{"compound": "SiH2Cl2* → SiH2Cl* + Cl* on Si-terminated tetragonal WSi2(112) with 14.5 preadsorbed Si atoms/nm²", "system": "1.24 nm² cell", "method": "rev-vdW-DF2", "remark": "this method missed its lab check on clean surfaces' barriers; the surface itself rearranges; the layer rearranges into a lower form than its reference; the search may have missed a lower arrangement of the layer", "reverse barrier referenced to the products adsorbed separately [eV]": 1.83}